Simulation summary

compound; symmetry; system; theory; remark; result
Mo3Ir; Pm-3n; (110) surface; r2SCAN; -; electron work function 4.30 eV
MgZn4O5; Pna21; -; HSE06; -; magnetization M 0.00 Bohr magnetons per atom
MgCu2SiSe4; Pmn21; -; r2SCAN; -; magnetization M 0.00 Bohr magnetons per atom
MnCuCs2Se2S2(010); Fdd2; -; r2SCAN; -; ionisation energy 3.96 eV
Sc2BaGe2; I4/mmm; -; r2SCAN+rVV10; -; "ρ_calc 4.53 g/cm^3; signed distance to the hull of all other phases (positive above) 94 meV per atom; E_coh per atom 4.52 eV atom⁻¹; density of states at the Fermi level 0.04 per eV per atom"
Pd2La4I3; P-3m1; -; r2SCAN+rVV10; -; formation energy -1.18 eV atom⁻¹
NiCu4Ge; P-3m1; (01-13) surface, no spin; r2SCAN; -; surface energy σ 1.44 J/m^2
ZnBe4Te5; Cmc21; -; r2SCAN; -; magnetization M 0.00 Bohr magnetons per atom
Mg4CdV3F16; Imm2; (101) surface; r2SCAN+U; may be polar; surface energy σ 0.80 J/m^2
YPd5As; P4/mmm; -; r2SCAN; -; computed energy gap 0.00 eV
TiCuO3; P-1; -; r2SCAN+U; -; V/N 10.5 A^3/atom
EuZn7Ni8C32N32; C2; -; r2SCAN; -; formation energy 0.14 eV atom⁻¹